{"formula": "ditantalum silicide", "sg": "I4/mcm, no. 140", "case": "freestanding 0.72 nm (100) film, 7 atomic layers, both faces Si-terminated, 300 K, current along [010]", "xc": "RPBE on rescaled r2SCAN geometries", "remark": "not checked against measurements", "width-normalized ballistic conductance at ΔEF = -0.2 eV [G₀/nm]": 3.48, "width-normalized ballistic conductance at ΔEF = -0.1 eV [G₀/nm]": 4.17, "width-normalized ballistic conductance at ΔEF = +0.1 eV [G₀/nm]": 3.93, "width-normalized ballistic conductance at ΔEF = +0.2 eV [G₀/nm]": 3.51}
{"formula": "tantalum nitride", "sg": "P-6m2, no. 187", "case": "freestanding 2.94 nm (11-20) film, 20 atomic layers, 300 K, current along [0001]", "xc": "r²SCAN", "remark": "not checked against measurements; magnetic here, unlike the bulk, perhaps spuriously", "width-normalized ballistic conductance at ΔEF = -0.2 eV [G₀/nm]": 6.14, "width-normalized ballistic conductance at ΔEF = -0.1 eV [G₀/nm]": 6.19, "width-normalized ballistic conductance at ΔEF = +0.1 eV [G₀/nm]": 6.56, "width-normalized ballistic conductance at ΔEF = +0.2 eV [G₀/nm]": 5.76}
{"formula": "osmium monosilicide", "sg": "Pm-3m, no. 221", "case": "freestanding 1.91 nm (100) film, 13 atomic layers, both faces Si-terminated, 300 K, current along [011]", "xc": "r²SCAN", "remark": "not checked against measurements; magnetic here, unlike the bulk, perhaps spuriously; functionals differ widely on its moments; another spin state competes", "width-normalized ballistic conductance at ΔEF = -0.2 eV [G₀/nm]": 13.7, "width-normalized ballistic conductance at ΔEF = -0.1 eV [G₀/nm]": 14.2, "width-normalized ballistic conductance at ΔEF = +0.1 eV [G₀/nm]": 11.1, "width-normalized ballistic conductance at ΔEF = +0.2 eV [G₀/nm]": 9.64}
{"formula": "purple plague", "sg": "Fm-3m, no. 225", "case": "freestanding 2.9 nm (100) film, 19 atomic layers, both faces Al-terminated, 300 K, current along [011]", "xc": "r²SCAN", "remark": "not checked against measurements", "width-normalized ballistic conductance [G₀/nm]": 27.4, "ballistic conductance per unit cross-sectional area [×10¹⁵ S/m²]": 0.733, "ballistic conductance per unit area relative to bulk": 1.03, "σ/σ_bulk in the constant relaxation time approximation with τ = τ_bulk": 0.866}
{"formula": "titanium disilicide", "sg": "Fddd, no. 70", "case": "freestanding 0.62 nm (010) film, with a the shortest axis and c the longest, 9 atomic layers, both faces Si-terminated and cut 0.72 Å above the next Ti layer, with 4.9 F atoms/nm² adsorbed in an ordered layer on the top face, 300 K, current along [10-1]", "xc": "RPBE on rescaled r2SCAN geometries", "remark": "not checked against measurements", "width-normalized ballistic conductance at ΔEF = -0.2 eV [G₀/nm]": 3.14, "width-normalized ballistic conductance at ΔEF = -0.1 eV [G₀/nm]": 2.47, "width-normalized ballistic conductance at ΔEF = +0.1 eV [G₀/nm]": 2.49, "width-normalized ballistic conductance at ΔEF = +0.2 eV [G₀/nm]": 3.12}
{"formula": "Pd2Al3", "sg": "P-3m1, no. 164", "case": "freestanding 1.03 nm (0001) film, 10 atomic layers, both faces Al-terminated and cut 1.02 Å above the next Pd layer, 300 K, current along [1-100]", "xc": "PBEsol + non-self-consistent spin-orbit coupling on rescaled r2SCAN geometries", "remark": "not checked against measurements", "width-normalized ballistic conductance [G₀/nm]": 7.03, "ballistic conductance per unit cross-sectional area [×10¹⁵ S/m²]": 0.529, "ballistic conductance per unit area relative to bulk": 0.934, "σ/σ_bulk in the constant relaxation time approximation with τ = τ_bulk": 0.985}
{"formula": "tantalum arsenide", "sg": "I41md, no. 109", "case": "freestanding 1.17 nm (001) film, 8 atomic layers, unlike faces with the top one Ta-terminated, with 8.4 N atoms/nm² adsorbed in an ordered layer on the top face, 300 K, current along the more conductive in-plane <100> axis", "xc": "PBEsol + non-self-consistent spin-orbit coupling on rescaled r2SCAN geometries", "remark": "not checked against measurements", "width-normalized ballistic conductance [G₀/nm]": 5.64, "ballistic conductance per unit cross-sectional area [×10¹⁵ S/m²]": 0.375, "ballistic conductance per unit area relative to bulk": 11.4, "σ/σ_bulk in the constant relaxation time approximation with τ = τ_bulk": 10.3}
{"formula": "cobalt monosilicide", "sg": "P213, no. 198", "case": "freestanding 1.1 nm (100) film, 20 atomic layers, both faces Co/Si-terminated and cut 0.87 Å above the next Co/Si layer, with 5.2 Cl atoms/nm² adsorbed in an ordered layer on the top face, 300 K, current along the more conductive in-plane <100> axis", "xc": "RPBE on rescaled r2SCAN geometries", "remark": "not checked against measurements; functionals differ widely on its moments", "width-normalized ballistic conductance [G₀/nm]": 3.69, "ballistic conductance per unit cross-sectional area [×10¹⁵ S/m²]": 0.257, "ballistic conductance per unit area relative to bulk": 3.41, "σ/σ_bulk in the constant relaxation time approximation with τ = τ_bulk": 2.67, "ratio of majority-spin to total ballistic conductance [%]": 50, "ballistic conductance relative to the clean film along the same crystal direction": 0.884}
{"formula": "titanium", "sg": "P63/mmc, no. 194", "case": "freestanding 0.51 nm (10-10) film, 4 atomic layers, both faces Ti-terminated and cut 0.85 Å above the next layer, 300 K, current along [0001]", "xc": "r²SCAN", "remark": "not checked against measurements; a lower magnetic state may have been missed; magnetic here, unlike the bulk, perhaps spuriously; functionals differ widely on its moments", "width-normalized ballistic conductance [G₀/nm]": 6.12, "ballistic conductance per unit cross-sectional area [×10¹⁵ S/m²]": 0.933, "ballistic conductance per unit area relative to bulk": 1.36, "σ/σ_bulk in the constant relaxation time approximation with τ = τ_bulk": 1.08, "ratio of majority-spin to total ballistic conductance [%]": 51}
{"formula": "platinum dialuminide", "sg": "Fm-3m, no. 225", "case": "freestanding 1.46 nm (110) film, 7 atomic layers, 300 K, current along [1-10]", "xc": "PBEsol on rescaled r2SCAN geometries", "remark": "not checked against measurements", "width-normalized ballistic conductance [G₀/nm]": 13.2, "ballistic conductance per unit cross-sectional area [×10¹⁵ S/m²]": 0.702, "ballistic conductance per unit area relative to bulk": 0.789, "σ/σ_bulk in the constant relaxation time approximation with τ = τ_bulk": 0.603}
{"formula": "PdSi", "sg": "Pnma", "case": "free-standing 0.56 nm thick (100) film, 8 atomic layers, both faces Si-terminated and cut 0.97 Å above the next Pd layer, 300 K, current along [010]", "xc": "PBEsol + non-self-consistent spin-orbit coupling on rescaled r2SCAN geometries", "remark": "not checked against measurements", "width-normalized ballistic conductance [G₀/nm]": 3.53, "ballistic conductance per unit cross-sectional area [×10¹⁵ S/m²]": 0.493, "ballistic conductance per unit area relative to bulk": 1.00, "σ/σ_bulk in the constant relaxation time approximation with τ = τ_bulk": 0.558}
{"formula": "hafnium nitride", "sg": "Fm-3m, no. 225", "case": "freestanding 1.12 nm (110) film, 7 atomic layers, 300 K, current along [1-10]", "xc": "RPBE on rescaled r2SCAN geometries", "remark": "not checked against measurements", "width-normalized ballistic conductance [G₀/nm]": 11.7, "ballistic conductance per unit cross-sectional area [×10¹⁵ S/m²]": 0.802, "ballistic conductance per unit area relative to bulk": 0.709, "σ/σ_bulk in the constant relaxation time approximation with τ = τ_bulk": 0.440, "ratio of majority-spin to total ballistic conductance [%]": 58}
{"formula": "tantalum carbide", "sg": "Fm-3m, no. 225", "case": "freestanding 2.9 nm (100) film, 13 atomic layers, 300 K, current along [001]", "xc": "PBEsol on rescaled r2SCAN geometries", "remark": "not checked against measurements", "width-normalized ballistic conductance at ΔEF = -0.2 eV [G₀/nm]": 31.0, "width-normalized ballistic conductance at ΔEF = -0.1 eV [G₀/nm]": 32.8, "width-normalized ballistic conductance at ΔEF = +0.1 eV [G₀/nm]": 36.2, "width-normalized ballistic conductance at ΔEF = +0.2 eV [G₀/nm]": 37.4}
{"formula": "Os2Al3", "sg": "I4/mmm, no. 139", "case": "freestanding 2.2 nm (110) film, 10 atomic layers, 300 K, current along [1-10]", "xc": "r²SCAN", "remark": "not checked against measurements", "width-normalized ballistic conductance at ΔEF = -0.2 eV [G₀/nm]": 17.7, "width-normalized ballistic conductance at ΔEF = -0.1 eV [G₀/nm]": 16.1, "width-normalized ballistic conductance at ΔEF = +0.1 eV [G₀/nm]": 11.2, "width-normalized ballistic conductance at ΔEF = +0.2 eV [G₀/nm]": 10.1}